Simulation summary

crystal	space group	system	method	remark	result
rhombohedral ordered AlP0.75As0.25	R3m, rhombohedral	-	PET-OMat-S+D3(BJ) (machine-learned potential)	-	lowest zone-centre optic mode frequency (negative when imaginary) 64.28 1/cm
tetragonal Fe2NiB2	P4/mbm, tetragonal	-	DFT-LDA	doubtful	lowest zone-centre optic mode frequency (negative when imaginary) 152.2 1/cm
Cu3PSSe3	Cm	-	DFT (PBEsol)	-	lowest zone-centre optic mode frequency (negative when imaginary) 50.68 1/cm
rhombohedral Ti2V3Fe	R-3m, rhombohedral	-	DFT (PBEsol)	-	lowest zone-centre optic mode frequency (negative when imaginary) 164.0 1/cm
monoclinic TaAl6	C2/m, monoclinic	-	EAM (force field)	-	lowest zone-centre optic mode frequency (negative when imaginary) 53.73 1/cm
cubic Co7Sn	Fm-3m, cubic	-	PET-OMat-S (machine-learned potential)	-	lowest zone-centre optic mode frequency (negative when imaginary) 64.67 1/cm
AlB2-type NbB2	-	-	r2SCAN meta-GGA	-	lowest zone-centre optic mode frequency (negative when imaginary) 427.4 1/cm
monoclinic Cd6S2Se3Te	Cm, monoclinic	-	MACE-MPA-0 (machine-learned potential)	-	lowest zone-centre optic mode frequency (negative when imaginary) 32.11 1/cm
Cu5In2	Cccm	-	DFT (PBEsol)	-	lowest zone-centre optic mode frequency (negative when imaginary) 43.79 1/cm
trigonal MgCd3Se3Te	P3m1, trigonal	-	PET-OMAD-S+D3(BJ) (machine-learned potential)	-	lowest zone-centre optic mode frequency (negative when imaginary) 22.24 1/cm
YCo2Zn	Pmma	-	SevenNet-0 (machine-learned potential)	-	lowest zone-centre optic mode frequency (negative when imaginary) 62.85 1/cm
cubic Ni2GeSe4	Fd-3m, cubic	-	DFT-LDA	-	lowest zone-centre optic mode frequency (negative when imaginary) 73.96 1/cm
rhombohedral GeZrO3	R3m, rhombohedral	-	DFT (PBEsol)	-	lowest zone-centre optic mode frequency (negative when imaginary) 179.4 1/cm; direction-averaged optical dielectric constant 5.142; direction-averaged n(0) 2.268; Δn (ne − no) -0.123
cubic TaRuCu4	F-43m, cubic	-	DFT (PBEsol)	-	lowest zone-centre optic mode frequency (negative when imaginary) 109.3 1/cm
H5AsCl2	Imm2	-	rev-vdW-DF2	-	lowest zone-centre optic mode frequency (negative when imaginary) 33.93 1/cm
As5P	-	2D sheet, ε_biax = +3% in plane	MACE-MPA-0 (machine-learned potential)	-	lowest zone-centre optic mode frequency (negative when imaginary) 20.52 1/cm
rhombohedral Nb2AuAl3	R-3m, rhombohedral	-	HSE06 hybrid DFT	-	lowest zone-centre optic mode frequency (negative when imaginary) 98.71 1/cm
rhombohedral IrCo2NiAl4	R-3m, rhombohedral	-	MACE-MPA-0 (machine-learned potential)	-	lowest zone-centre optic mode frequency (negative when imaginary) 111.5 1/cm
cubic TiGa12	Im-3, cubic	-	PET-OMat-S (machine-learned potential)	-	lowest zone-centre optic mode frequency (negative when imaginary) 46.11 1/cm
SrPbTeO6	P312	-	DFT (PBEsol)	-	lowest zone-centre optic mode frequency (negative when imaginary) 86.41 1/cm; direction-averaged optical dielectric constant 3.946; direction-averaged n(0) 1.986
rhombohedral Li6UO6	R-3m, rhombohedral	+2% [1-100] uniaxial strain	r2SCAN meta-GGA	-	lowest zone-centre optic mode frequency (negative when imaginary) 52.85 1/cm; direction-averaged optical dielectric constant 3.036; direction-averaged n(0) 1.742
Sc2Pd6B	Fm-3m	-	HSE06 hybrid DFT	-	lowest zone-centre optic mode frequency (negative when imaginary) 77.16 1/cm
tetragonal SrNiMnGe2	I-4m2, tetragonal	-	MACE-MPA-0 (machine-learned potential)	-	lowest zone-centre optic mode frequency (negative when imaginary) 83.56 1/cm
rhombohedral Ni2AgAl4	R-3m, rhombohedral	-	EAM (force field)	-	lowest zone-centre optic mode frequency (negative when imaginary) 86.40 1/cm